According to r²SCAN with HSE06 band edges, S on Al's site in Ag2Al2SeS3 (C2) has a unpaired electrons (charge +1) of 0.00, a unpaired electrons (charge 0) of 1, a unpaired electrons (charge -1) of 0.00, a unpaired electrons (charge -2) of 1 and a unpaired electrons (charge -3) of 0.00.
At the r²SCAN with HSE06 band edges level, Al incorporated on the Zn sublattice in HgMgS4Zn2 (I-42m) shows a transition level above valence band (+1/0) of 2.65 eV and a transition level below conduction band (+1/0) of 0.03 eV.
According to r²SCAN+rVV10 with HSE06 band edges, N on Se's site in orthorhombic SiSe2 (Ibam) (in the growth that favours it most) (remark: further charges may be stable) has a formation energy with Fermi level at valence band top (charge +1) of 2.70 eV, a formation energy with Fermi level at valence band top (charge 0) of 2.58 eV and a formation energy with Fermi level at valence band top (charge -1) of 3.63 eV.
According to r²SCAN, tungstic oxide (11-20) (R-3c) (a half-occupied layer of W termination above O) has a surface energy of 0.67 J/m2.
At the HSE06 on a learned potential's paths level, vacancy-mediated In self-diffusion in hexagonal GaInO3 (P6_3/mmc) (ion charge: 3, path: the easiest) shows a migration barrier of 2.37 eV.
At the r²SCAN+rVV10 level, Br3CsCu2 (131) (Cmcm) (Cu termination above Br) shows a surface energy of 0.22 J/m2.
According to r²SCAN+rVV10 with HSE06 band edges, Bi on Se's site in YBiSe3 (P21/m) (site 2e at 0.75 0.25 -0.02) (remark: further charges may be stable) has an emission width at 300 K (electron capture at charge 0) of 0.29 eV.
At the r²SCAN+rVV10 with HSE06 band edges level, N on Se's site in BaAgScSe3 (P21/m) (site 2e at 0.54 0.25 0.36, in the growth that favours it most) shows a formation energy with Fermi level at valence band top (charge +1) of 3.65 eV, a formation energy with Fermi level at valence band top (charge 0) of 2.93 eV and a formation energy with Fermi level at valence band top (charge -1) of 2.96 eV.
According to HSE06, interstitial H in CaAgScS3 (P21/m) has a transition level above valence band (+1/-1) of 1.31 eV and a transition level below conduction band (+1/-1) of 0.25 eV.
At the r²SCAN level, As2O6Sr (10-11) (P6_3/mcm) (O termination above O and As) shows a theoretical gap at face of 3.81 eV.
At the r²SCAN with HSE06 band edges level, S incorporated on the O sublattice in silver metaphosphate (P2_1/c) (4e site, x = 0.12, y = 0.49, z = 0.67, in the growth limit that most favours the defect) shows a formation energy with Fermi level at valence band top (charge 0) of 0.45 eV.
At the HSE06 level, AgLaS2SeSr (001) (Cmcm) (a half-occupied layer of SrAgSe termination above S, from the bulk band edges) shows an ionization energy of 5.80 eV.
At the PBE0 level, a complex of Zr incorporated on the Al sublattice and Zr incorporated on the Al sublattice in wurtzite aluminum nitride shows a transition level above valence band (+2/+1) of 3.84 eV, a transition level above valence band (+1/0) of 4.44 eV, a transition level above valence band (0/-1) of 5.17 eV and a transition level above valence band (-1/-2) of 5.88 eV.
According to r²SCAN, a random substitutional alloy of GaAs0.964N0.036 (F-43m) has an energy of formation of -0.43 eV/atom.
According to r²SCAN, Al on Hf's site next to F on O's site in HfZrO4 (Pc) (an ordered alloy) has a transition level above valence band (+1/0) of 0.02 eV, a transition level above valence band (0/-1) of 4.57 eV and a transition level above valence band (-1/-2) of 4.63 eV.
According to r²SCAN, a neutral vacant Ir site in Ir3Sb4U3 (I-43d) (Ir-rich growth conditions) (remark: Another defect let the crystal relax to a form that is 4 meV per atom lower, so the crystal may be unstable, though in a metal so small a gain may come from the sampling of k-points) has a defect formation energy of 0.88 eV.
According to r²SCAN with HSE06 band edges, O incorporated on the As sublattice in AlAsSZn (R3m) (remark: further charges may be stable) has a transition level above valence band (+1/-1) of 1.63 eV and a transition level below conduction band (+1/-1) of 0.64 eV.
According to r²SCAN, a random substitutional alloy of Lu1.3In0.7Si2O7 (C2/m) has a mean nearest neighbour distances (Lu–O) of 2.22 Å and a mean nearest neighbour distances (In–O) of 2.18 Å.
At the r²SCAN with HSE06 band edges level, Zn on the Si site in Ag2Se4SiZn (I-4) (Δμ at the growth limit of lowest defect ΔHf) (remark: further charges may be stable) shows a formation energy with Fermi level in mid gap of 0.98 eV.
According to DD-RSH-CAM, a vacant O site in H-lanthanum borate (P2_1/m) (crystallographic site 2e, x/a = 0.83, y/b = 0.25, z/c = 0.88) has a transition level above valence band (+2/0) of 4.99 eV, a transition level below conduction band (+2/0) of 3.13 eV, a transition level above valence band (0/-1) of 6.67 eV, a transition level below conduction band (0/-1) of 1.44 eV, a transition level above valence band (-1/-2) of 6.97 eV and a transition level below conduction band (-1/-2) of 1.15 eV.
At the r²SCAN+U level, Y3MoO7 (C2221) shows a net moment of 0.09 μB/atom.
At the PBE0 level, a complex of F incorporated on the O sublattice and N incorporated on the O sublattice in zincite (zinc(II) oxide) (remark: F_O–N_O(+5) has rearranged away from the named sites; F_O–N_O(+5) may not be converged) shows a transition level above valence band (+5/+1) of 0.38 eV.
According to r²SCAN, a random substitutional alloy of Si0.245Ge0.755 (Fd-3m) has an energy of formation of 0.01 eV/atom.
At the r²SCAN level, Ge interstitial migration in corundum aluminium oxide (net charge 0) (remark: this method missed its lab check) shows a migration barrier (within the (0 0 1) plane) of 1.99 eV.
At the HSE06 level, a complex of Sn incorporated on the In sublattice and Te incorporated on the As sublattice in CuAu-I ordered As2GaIn (compositionally ordered alloy) (remark: shallow levels aren't counted) shows an only stable charge of 2 e.
According to r²SCAN, a neutral vacant S site in monoclinic Cu2S3Si (Cc) (4a site (0.37, 0.42, 0.12), S-rich conditions) has a unrelaxed formation energy of 3.54 eV and a change of net moment of 0.0 μB.
According to HSE06, Sn on Bi's site in Bi2Al4O9 (Pbam) has a transition level above valence band (+1/0) of 1.47 eV, a transition level below conduction band (+1/0) of 2.63 eV, a transition level above valence band (0/-1) of 2.16 eV and a transition level below conduction band (0/-1) of 1.94 eV.
At the r²SCAN+rVV10 level, the (010) surface of Tl2Au2P2Se6 (C2/m) (ending in 2 Se (out of AuSe2) over Au (out of AuSe2) and Tl2P2Se2, from the bulk band edges) shows an ionization energy of 5.51 eV.
According to r²SCAN, double perovskite O6SbSr2Y has a nearest neighbours (Sb–O) of 1.99 Å, a nearest neighbours (Y–O) of 2.23 Å and a nearest neighbours (Sr–O) of 2.53 Å.
According to r²SCAN+rVV10 with HSE06 band edges, Ge incorporated on the As sublattice in As4SnSr3 (Pnma) (8d site (0.13, 0.53, 0.96), growth conditions most favorable to the defect) has a formation energy with Fermi level at valence band top (charge +1) of 1.12 eV, a formation energy with Fermi level at valence band top (charge 0) of 1.17 eV and a formation energy with Fermi level at valence band top (charge -1) of 1.45 eV.
According to r²SCAN+rVV10 with HSE06 band edges, In on the As site in 2H-indium(III) arsenide (Δμ at the growth limit of lowest defect ΔHf) has a formation energy with Fermi level at valence band top (charge -2) of 3.26 eV.
According to r²SCAN, a random substitutional alloy of TiAl0.75Ga0.25 (P4/mmm) has a mean nearest neighbour distances (Ti–Al) of 2.84 Å, a mean nearest neighbour distances (Ti–Ga) of 2.82 Å, a mean nearest neighbour distances (Al–Al) of 2.80 Å, a mean nearest neighbour distances (Al–Ga) of 2.81 Å and a mean nearest neighbour distances (Ga–Ga) of 2.86 Å.